First-principles data

## (211)-oriented MgAs<sub>2</sub> surface in I4<sub>1</sub>22, terminated by a half-occupied layer of As, with Mg beneath, from the bulk band edges
DFT (r2SCAN) results
ionization potential: 5.46 eV

## Mg<sub>4</sub>ZrN<sub>4</sub> in P-1
r2SCAN with HSE06 band edges results
p-type pinning level above the valence band edge: 1.16 eV
n-type Fermi-level limit below the conduction band edge: -0.40 eV

## anticotunnite dilithium oxide, vacancy on the lithium sublattice, 4c position, (x, y, z) = (0.01, 0.25, 0.16)
r2SCAN with HSE06 band edges results
remark: further charges may be stable
(0/−1) defect level above the top of the valence band: 1.32 eV
(0/−1) defect level below the bottom of the conduction band: 6.17 eV

## diamond (carbon), substitutional sulfur neighboring the hydrogen interstitial
hybrid DFT (HSE06) results
pairing energy for Fermi energy at the valence band edge (positive if bound): -0.89 eV
pairing energy for Fermi energy at mid-gap (positive if bound): 3.11 eV
pairing energy for Fermi energy at the conduction band edge (positive if bound): 1.44 eV
pairing energy for neutral defects (positive if bound): 2.84 eV

## MgIn<sub>2</sub>SnAs<sub>4</sub> in I-42m
r2SCAN+rVV10 results
first-neighbor distance r(Mg–As): 2.60 Å
first-neighbor distance r(Sn–As): 2.61 Å
first-neighbor distance r(In–As): 2.64 Å

## α-quartz SiO2 in P3221, vacancy of O next to a vacancy of O
PBE0 results
remark: v_O–v_O(+2) may not be converged
pairing energy for (V<sub>O</sub>-V<sub>O</sub>)<sup>••</sup> from V<sub>O</sub><sup>×</sup> + V<sub>O</sub><sup>••</sup> (positive if bound): 0.92 eV

## Cr23C6-type Co<sub>23</sub>B<sub>6</sub>, dilute Al impurity
DFT (r2SCAN) results
remark: it replaces Co
enthalpy of solution at saturation: -0.08 eV
solute-induced volume change: 0.9 Å³ per solute atom

## CuAsO<sub>4</sub> in C2/m, vacancy on the arsenic sublattice
r2SCAN+rVV10 with HSE06 band edges results
remark: further charges may be stable
zero-phonon line for electron capture in charge state +1: 1.25 eV
relaxation energy for electron capture in charge state +1: 0.44 eV
free-to-bound emission peak (radiative electron capture, initial q = +1): 0.81 eV
emission bandwidth at 300 K for electron capture by a center of charge +1: 0.37 eV

## BiScTe<sub>3</sub> in R3m, vanadium on the scandium site, optimal growth conditions for forming the defect
r2SCAN+rVV10 with HSE06 band edges results
E<sub>form</sub> at the VBM (q = +2): 1.45 eV
E<sub>form</sub> at the VBM (q = +1): 0.82 eV
E<sub>form</sub> at the VBM (q = 0): 0.59 eV
E<sub>form</sub> at the VBM (q = -1): 0.83 eV

## wurtz-stannite Cu<sub>2</sub>MgSiS<sub>4</sub>, antisite copper on the magnesium sublattice, optimal growth conditions for forming the defect
r2SCAN with HSE06 band edges results
E<sub>form</sub> at the VBM (q = 0): 0.95 eV
E<sub>form</sub> at the VBM (q = -1): 1.14 eV

## (010)-oriented Ba<sub>2</sub>TiS<sub>4</sub> surface in P2<sub>1</sub>/m, S-terminated, with Ba<sub>2</sub>TiS<sub>2</sub> beneath, from the bulk band edges
r2SCAN+rVV10 results
E<sub>vac</sub> − E<sub>CBM</sub>: 3.48 eV

## (110)-oriented NaCl-type dysprosium monoselenide surface, terminated by a half-occupied layer of DySe, with DySe beneath
DFT (r2SCAN) results
γ<sub>surf</sub>: 0.84 J/m2

## hexagonal La2O3 in P-3m1, N on O's site next to Y on La's site
DFT (r2SCAN) results
pairing energy for (N<sub>O</sub>-Y<sub>La</sub>)<sup>×</sup> from N<sub>O</sub><sup>×</sup> + Y<sub>La</sub><sup>×</sup> (positive if bound): 0.05 eV
pairing energy for (N<sub>O</sub>-Y<sub>La</sub>)′ from N<sub>O</sub>′ + Y<sub>La</sub><sup>×</sup> (positive if bound): -0.02 eV

## Sr<sub>2</sub>CaO<sub>3</sub> in P-3m1, fluorine on the oxygen site, Wyckoff position 2d (1/3, 2/3, 0.85)
r2SCAN with HSE06 band edges results
(+1/0) defect level above the top of the valence band: 4.84 eV
(+1/0) defect level below the bottom of the conduction band: 0.03 eV

## beta-Ga2O3 in C2/m, Fe on Ga's site next to Zr on Ga's site
DFT (r2SCAN) results
(+1/0) defect level above the top of the valence band: 2.59 eV

## Cu2GeS3 in Imm2, dilute O solute on S's site
DFT (r2SCAN) results
remark: with a chemical potential of -0.6 eV for the replaced atom
solution energy relative to the elemental solute: -1.41 eV